Simulation summary

At the DFT-r2SCAN level, α-IrSn$_{4}$ shows a ρλ figure of merit along the worst transport axis of 84.0 ×10⁻¹⁶ Ω m².